Computed values

crystal & case & functional & remark & migration barrier of the Al interstitial or interstitialcy (along [-101]) [eV] & migration barrier of the Al interstitial or interstitialcy (along [1-21]) [eV] \\
\hline
Al diffusion along the coincidence interface of Cu(111) with Ta-terminated WC-type TaN(0001) & matched at 4:3 surface cells, rotated by 30°, TaN strained by -0.6% and -0.6% & RPBE & the same calculation in r2SCAN missed its lab check; an idealized interface; may depend on the cell's width & 0.36 & 0.36 \\